First-principles data

- titanium niobium silicide Ti7Nb3Si6 (P-62m, No. 189), Zr_Ti (15-fold site), 1 in every 14 substituted: GGA-PBEsol electronic DOS in a window of about ±0.4 eV centered on the Fermi energy 0.763 states/eV per atom
- intermetallic Cu2Al3 (Immm, No. 71), neutral Va_Al (next to 7 Al and 5 Cu), 35-atom supercell: GGA-PBEsol electronic DOS in a window of about ±0.4 eV centered on the Fermi energy 0.354 states/eV per atom
- intermetallic Mg3ScAg4 (Im-3m, No. 229): GGA-PBEsol (remark: doubtful: the average over energy may be far from the value at the Fermi level itself, and can even change the other way) electronic DOS in a window of about ±0.4 eV centered on the Fermi energy 0.589 states/eV per atom
- Ti2PdAu (Pmm2), Ga substituting for Au, 25% Ga: GGA-PBEsol electronic DOS in a window of about ±0.4 eV centered on the Fermi energy 1.076 states/eV per atom
- lithium thallium telluride Li3TlTe3 (Pm-3m, No. 221), Mg_Tl, 1 in every 8 substituted: GGA-PBE (remark: doubtful) electronic DOS in a window of about ±0.4 eV centered on the Fermi energy 0.419 states/eV per atom
- intermetallic TaW (P2/m, No. 10): GGA-PBEsol electronic DOS in a window of about ±0.4 eV centered on the Fermi energy 0.729 states/eV per atom
- O1-cobalt dioxide, Cl_O, 1 in every 18 substituted: rev-vdW-DF2 electronic DOS in a window of about ±0.4 eV centered on the Fermi energy 0.879 states/eV per atom, spin polarization around the Fermi energy -36.37 %, M_tot per cell 5.802 μ_B, largest local magnetic moment (spin contribution) 0.541 μ_B
- hcp aluminum, neutral N_i, 36-atom supercell: GGA-PBEsol electronic DOS in a window of about ±0.4 eV centered on the Fermi energy 0.403 states/eV per atom